DFT results

kyawthuite (BiSbO4) in C2/c, (11-1) surface plane
functional: r2SCAN
E_surf: 0.82 J/m^2

trigonal NaCaNdF6(11-21) surface in P3
functional: r2SCAN
E_surf: 0.82 J/m^2

half-Heusler TiPtGe(100) surface in F-43m
functional: r2SCAN
E_surf: 2.17 J/m^2

tetragonal RbPb2Sn2(213) surface in I4/mmm
functional: r2SCAN+rVV10
remark: perhaps lowered by a distortion
E_surf: 0.40 J/m^2